First-principles data

Calculations on orthorhombic ordered Zn0.5Hg0.5S (Pmn2_1, no. 31) (+1.5% biaxial strain in (001), no Poisson relaxation) with DFT (r2SCAN) (remark: without LO-TO splitting) yield a top optical phonon of 313 cm⁻¹.
Calculations on orthorhombic Cs2PdH3Cl (Amm2, no. 38) with LC-ωPBE (remark: without LO-TO splitting) yield a top optical phonon of 2063 cm⁻¹.
With SevenNet-l3i5 (machine-learned potential), we obtain for cubic Nb3WO8 (Pm-3m, no. 221) (remark: without LO-TO splitting) a top optical phonon of 560 cm⁻¹.
Calculations on rhombohedral CaAgTeCl (R-3m, no. 166) with PET-OMat-S+D3(BJ) (machine-learned potential) (remark: without LO-TO splitting) yield a top optical phonon of 222 cm⁻¹.
With DFT (r2SCAN), we obtain for tetragonal MgCd2Hg2Se5 (I-4m2, no. 119) (-1.2% uniaxial strain parallel to [110]) (remark: without LO-TO splitting) a top optical phonon of 296 cm⁻¹.
With rev-vdW-DF2, we obtain for hexagonal MgCl2 (P6_3mc, no. 186) (remark: without LO-TO splitting) a top optical phonon of 392 cm⁻¹.
Calculations on orthorhombic Ca2PF (Pmmn, no. 59) (+3% biaxial strain in (001), no Poisson relaxation) with PBEsol+D3 (remark: without LO-TO splitting) yield a top optical phonon of 320 cm⁻¹.
With DFT (r2SCAN), we obtain for beta-BaZrF6 (remark: without LO-TO splitting) a top optical phonon of 555 cm⁻¹.
Calculations on orthorhombic K2ZnSe2 (Ibam, no. 72) with DFT (PBEsol) (remark: without LO-TO splitting) yield a top optical phonon of 224 cm⁻¹.
With EAM (force field), we obtain for tetragonal Mg2Pt5Cu (I4/mmm, no. 139) (remark: without LO-TO splitting) a top optical phonon of 415 cm⁻¹.
With hybrid DFT (HSE06), we obtain for Ca2Au2PBi (P3m1) (at 4 GPa) (remark: without LO-TO splitting) a top optical phonon of 236 cm⁻¹.
Calculations on monoclinic Au3BiSe4 (C2/m, no. 12) (at the lattice parameters of Ag3BiSe4) with DFT (r2SCAN) (remark: without LO-TO splitting) yield a top optical phonon of 210 cm⁻¹.